First-principles data

Formula, Symmetry, Case, Theory, Remark, Result
Ga3SbAs4, P3m1, -, LDA, -, average DOS within approximately ±0.2 eV of the Fermi level 0.313 states/eV per atom
HfScIr2, Fm-3m, -, HSE06, -, average DOS within approximately ±0.2 eV of the Fermi level 0.664 states/eV per atom; Fermi velocity averaged over the Fermi surface 5.449 10⁵ m/s
tetragonal Ti2MnPd2CoAl2, "P-4m2, #115", -, N12, -, average DOS within approximately ±0.2 eV of the Fermi level 0.638 states/eV per atom; spin polarisation of the electronic states near the Fermi level -10.32 %
cubic Cu, "Fm-3m, #225", -, HSE06, -, average DOS within approximately ±0.2 eV of the Fermi level 0.219 states/eV per atom; Fermi velocity averaged over the Fermi surface 14.89 10⁵ m/s
Sr2Cu2SnSe5, C2/m, -, BEEF-vdW, -, average DOS within approximately ±0.2 eV of the Fermi level 0.267 states/eV per atom
hexagonal Fe-Pb compound FePb, "P6/mmm, #191", uud spin arrangement, r²SCAN, -, average DOS within approximately ±0.2 eV of the Fermi level 0.624 states/eV per atom; spin polarisation of the electronic states near the Fermi level 8.19 %; maximum local spin moment 2.857 μB
tetragonal MoCoSi (molybdenum cobalt silicide), "P4/nmm, #129", -, HSE06, -, average DOS within approximately ±0.2 eV of the Fermi level 0.289 states/eV per atom; isotropic shear modulus μ (Hill approximation) 148.1 GPa; modulus of elasticity (Hill average) 374.9 GPa; total-energy difference E − E_Pnma 53.22 meV/atom; Hill-averaged Poisson ratio 0.266; vL (polycrystal) 7.520 km/s
tetragonal Sc-Co-Sn compound Sc2CoSn, "P4/mmm, #123", -, LDA, -, average DOS within approximately ±0.2 eV of the Fermi level 0.796 states/eV per atom; Fermi velocity averaged over the Fermi surface 3.468 10⁵ m/s
orthorhombic ZrV2N (zirconium vanadium nitride), "Cmmm, #65", -, PBEsol, -, average DOS within approximately ±0.2 eV of the Fermi level 1.048 states/eV per atom; Fermi velocity averaged over the Fermi surface 2.111 10⁵ m/s
CuPtNi2Al2, Amm2, +1.6% uniaxial strain along [001], SCAN+rVV10, -, average DOS within approximately ±0.2 eV of the Fermi level 0.411 states/eV per atom
tetragonal Sr-Pd-Li compound Sr2PdLi, "P4/mmm, #123", -, OFR2, -, average DOS within approximately ±0.2 eV of the Fermi level 0.689 states/eV per atom; Fermi velocity averaged over the Fermi surface 4.646 10⁵ m/s
cubic Nb-Co-Ni-Al compound NbCoNiAl, "F-43m, #216", -1.5% (001) biaxial strain, PBEsol, -, "average DOS within approximately ±0.2 eV of the Fermi level 0.999 states/eV per atom; Fermi velocity averaged over the Fermi surface 2.035 10⁵ m/s; spin polarisation of the electronic states near the Fermi level -23.07 %; maximum local spin moment 0.472 μB; MAE (positive for easy axis) -0.002 meV/atom; volumetric magnetocrystalline anisotropy Kmc (positive for easy axis, negative for easy plane) -0.020 MJ/m³"
IrCuAl2, Cmme, -, PBEsol, -, average DOS within approximately ±0.2 eV of the Fermi level 0.080 states/eV per atom
tetragonal Pt-Mn compound Pt5Mn, "P4/mmm, #123", -, PBEsol, not the ground state, average DOS within approximately ±0.2 eV of the Fermi level 1.335 states/eV per atom; spin polarisation of the electronic states near the Fermi level 19.57 %; isotropic shear modulus μ (Hill approximation) 77.35 GPa; modulus of elasticity (Hill average) 209.9 GPa; elastic constant C11 392.3 GPa; elastic constant C12 141.8 GPa
tetragonal Mo-Cu compound MoCu8, "I4/mmm, #139", -, r²SCAN, -, average DOS within approximately ±0.2 eV of the Fermi level 0.458 states/eV per atom
tetragonal Y-Cu-Al compound YCu4Al2, "I4/mmm, #139", -, AM05, -, average DOS within approximately ±0.2 eV of the Fermi level 0.378 states/eV per atom